{"formula": "monoclinic Zr6Ga2FeN3", "sg": "C2/m, No. 12", "xc": "DFT-r2SCAN", "mean distance from the Fe site to its 12 nearest neighbours [Å]": 3.072}
{"formula": "monoclinic Fe2Pt2Al", "sg": "C2/m, No. 12", "xc": "DFT-PBEsol", "mean distance from the Fe site to its 12 nearest neighbours [Å]": 2.660}
{"formula": "monoclinic Ta2CrMn2Fe", "sg": "C2/m, No. 12", "xc": "DFT-r2SCAN", "remark": "doubtful", "mean distance from the Fe site to its 12 nearest neighbours [Å]": 2.648}
{"formula": "monoclinic VFe", "sg": "P2_1/m, No. 11", "xc": "DFT-r2SCAN", "remark": "not the ground state; doubtful", "mean distance from the Fe site to its 12 nearest neighbours [Å]": 2.643}